Calculated properties

DFT-PBEsol gives Mo<sub>2</sub>GaC [No. 12] (remark: doubtful: it relaxed to a cell whose proportions differ from the given one's by over 8%) a lowest zone-center optical phonon frequency (negative if imaginary) of 73.01 cm^-1.
DFT-PBEsol gives arsenopyrite-type FeAsTe (-3% [010] uniaxial strain, lateral dimensions fixed) (remark: without LO-TO splitting) an ω<sub>max</sub>(Γ) of 352 cm^-1.
PET-OMat-S (machine-learned potential) gives Ag2AlGaS4 [I-4] an atomic volume of 21.9 Å³/atom.
PET-MAD-S 1.6 (machine-learned potential) predicts that Rh<sub>2</sub>PdSb [No. 139] has an elastic stiffness coefficient c<sub>44</sub> of 85.08 GPa, an isotropic Poisson ratio (VRH) of 0.365, an aggregate compressional wave velocity V<sub>P</sub> of 4.624 km s⁻¹, a polycrystalline shear wave velocity of 2.131 km s⁻¹ and an elastic Debye temperature θ<sub>D</sub> of 287.0 K.
PET-OMat-S (machine-learned potential) gives SrZnSi [P63/mmc] an atomic volume of 24.3 Å³/atom.
DFT-HSE06 predicts that Mg2Cd3S3Se2 [R3m] (+3% biaxial strain in the (0001) plane) has a relative change in the (0001) interplanar spacing of -2.334 %.
DFT-r2SCAN predicts that BaSnSSe [Pmm2] has a conduction-band effective mass of 0.48 m₀.
DFT-PBEsol gives Al<sub>5</sub>P<sub>3</sub>BiSb [No. 160] (shear strain of +5.4% between the [1-100] and [0001] directions) a lowest zone-center optical phonon frequency (negative if imaginary) of 28.14 cm^-1.
DFT-r2SCAN gives CaRh<sub>2</sub>GaSi [No. 107] a lowest zone-center optical phonon frequency (negative if imaginary) of 155.8 cm^-1.
DFT-HSE06 gives D022 niobium trialuminide (uniaxial [100] strain of -0.5%) a density of states within about 0.2 eV of the Fermi energy of 0.117 states/eV per atom, an E(ε) − E(0) of 0.279 meV/atom and a uniaxial stress (tension positive) of -1.148 GPa.
GFN1-xTB (tight binding) predicts that InGa6As7 [I-4m2] has a G<sub>Hill</sub> of 26.16 GPa, an E<sub>VRH</sub> of 68.28 GPa, an elastic stiffness coefficient c<sub>11</sub> of 98.37 GPa, an elastic stiffness coefficient c<sub>12</sub> of 30.19 GPa, an elastic stiffness coefficient c<sub>13</sub> of 45.77 GPa and an elastic stiffness coefficient c<sub>33</sub> of 84.44 GPa.
DFT-HSE06 gives MoPt<sub>2</sub>Zn [No. 123] a B<sub>0</sub> of 231 GPa.
DFT-PBEsol predicts that NbPt<sub>2</sub>Ni [No. 119] (remark: without LO-TO splitting) has an ω<sub>max</sub>(Γ) of 199 cm^-1.
DFT-HSE06 gives Si<sub>5</sub>C [No. 119] (biaxially strained by +1.5% in the (001) plane) (remark: doubtful) a calculated E<sub>gap</sub> of 0.22 eV.
HSEsol gives Al<sub>6</sub>P<sub>3</sub>As<sub>2</sub>Sb [No. 25] an atomic volume of 22.3 Å³/atom.
DFT-HSE06 predicts that LaNi3Si [P4mm] (on the lattice of LaPd3Si) has a calculated E<sub>gap</sub> of 0.00 eV.
DFT-r2SCAN gives Hf3TiO8 [P-43m] a lowest zone-center optical phonon frequency (negative if imaginary) of 101.1 cm^-1, a Tr(κ<sub>L</sub>)/3 at 300 K of 4.041 W/(m·K) and a mean κ<sub>lat</sub> of the monoisotopic crystal at T = 300 K of 4.046 W/(m·K).
DFT-r2SCAN gives LaAg<sub>2</sub>HgSi [No. 107] a formation energy from the elements of -0.35 eV atom⁻¹.
r2SCAN+SOC gives SrPbFeNbO<sub>6</sub> [No. 216] (remark: not the ground state) a highest spin magnetic moment among all atomic sites of 4.133 Bohr magnetons and a largest single-atom μ<sub>orb</sub> (magnitude) of 0.013 Bohr magnetons.
MACE-MPA-0 (machine-learned potential) gives NaCdIrH<sub>6</sub> [No. 216] a G<sub>Hill</sub> of 28.86 GPa, an E<sub>VRH</sub> of 75.19 GPa, an elastic stiffness coefficient c<sub>11</sub> of 104.0 GPa, an elastic stiffness coefficient c<sub>12</sub> of 43.29 GPa, an elastic stiffness coefficient c<sub>44</sub> of 27.92 GPa and an isotropic Poisson ratio (VRH) of 0.303.
DFT-HSE06 gives Nb<sub>2</sub>V<sub>3</sub>Al [No. 166] an atomic volume of 15.0 Å³/atom.
DFT-HSE06 predicts that Zr2Zn2GaGe [P-6m2] has a density of states within about 0.2 eV of the Fermi energy of 0.209 states/eV per atom.
r2SCAN+D4 gives Zn<sub>3</sub>SeTe<sub>2</sub> [No. 186] a direction-averaged hole mass m<sub>h</sub> (harmonic mean) of 0.279 m₀.
HSE12s gives SnSi<sub>4</sub>C [No. 8] an atomic volume of 18.5 Å³/atom.
DFT-r2SCAN gives ZnMnF<sub>6</sub> [No. 148] an atomic volume of 11.7 Å³/atom.
MACE-MPA-0 (machine-learned potential) predicts that Hf2N [Pnnm] has an atomic volume of 15.4 Å³/atom.
DFT-r2SCAN predicts that TaWSiC<sub>3</sub> [No. 156] has a lowest zone-center optical phonon frequency (negative if imaginary) of 79.25 cm^-1.
MACE-MPA-0 (machine-learned potential) predicts that RuPtZnAl [No. 216] has a lowest zone-center optical phonon frequency (negative if imaginary) of 160.8 cm^-1.
DFT-PBEsol gives Ba2Ca2SiGeTe8 [Pm] (remark: doubtful) an average high-frequency dielectric constant of 8.945 and a mean long-wavelength refractive index of 2.991.
LAK gives ScWN<sub>3</sub> [No. 6] (remark: doubtful: it includes the strain energy of another functional's geometry) a formation energy from the elements of -1.15 eV atom⁻¹.
DFT-PBEsol predicts that V<sub>3</sub>S<sub>5</sub>Se [No. 156] (remark: doubtful: it includes the strain energy of another functional's geometry) has a formation energy from the elements of -0.99 eV atom⁻¹.
HSE06+D3(BJ) predicts that 1T-platinum diselenide [No. 164] (shear strain of +0.75% between the [11-20] and [0001] directions) (remark: doubtful: it relaxed to a cell whose proportions differ from the given one's by over 8%) has a density of states within about 0.2 eV of the Fermi energy of 0.178 states/eV per atom, an average Fermi velocity of 3.904 10⁵ m/s, an E(ε) − E(0) of 0.196 meV/atom and a shear component of the stress tensor of 0.466 GPa.